Simulation summary

r2SCAN gives rhombohedral bismuth niobium selenide (BiNbSe2) [R-3m, no. 166] a maximum ρλ over the transport axes of 34.7 ×10⁻¹⁶ Ω m².
r2SCAN predicts that triclinic Ti5Nb2Mo4 intermetallic [P-1, no. 2] has a CIELAB lightness of 81, an a* value of 0.00, a color parameter b* of 4 and a CIELAB chroma C* of 4.
r2SCAN predicts that NaMoO3F [P21/m] has a ΔEf of -2.39 eV atom⁻¹.
r²SCAN+rVV10 gives tetragonal PdPtBi4 intermetallic [P4/mmm, no. 123] a real dielectric function ε1(633 nm) of -2.9 and an imaginary permittivity ε″ at 633 nm of 17.
r²SCAN+rVV10 predicts that monoclinic RbTeSe [C2, no. 5] has an electron occupation of the 4p subshell per rubidium atom of 6.0, a rubidium 4p band centre (filled states only, valence band top at zero) of -11.06 eV, an electron occupation of the 5s subshell per tellurium atom of 1.9, a tellurium 5s band centre (filled states only, valence band top at zero) of -11.04 eV, an electron occupation of the 5p subshell per tellurium atom of 4.1 and a tellurium 5p band centre (filled states only, valence band top at zero) of -2.71 eV.
r2SCAN gives trigonal Na2Tl7 intermetallic [P-31m, no. 162] an unscreened Drude plasma frequency ħω_p of 5.01 eV, a minimum principal-axis bare plasma energy ħω_p,min of 4.34 eV, a lowest-energy plasmon of 9.98 eV, a plasmonic quality factor −ε1/ε2 at 633 nm of 1.3, a solar absorptance of an opaque sample of 21 % and a visible light transmittance of a 10 nm film of 25 %.
r2SCAN gives monoclinic TiTa2Nb3 intermetallic [C2/m, no. 12] a maximum ρλ over the transport axes of 8.71 ×10⁻¹⁶ Ω m².
r2SCAN predicts that tetragonal Zn4OF6 [P42/nmc, no. 137] has an O NQCC (absolute value) of 0.669 MHz and an O NQR frequency ν_NQR (highest line) of 0.201 MHz.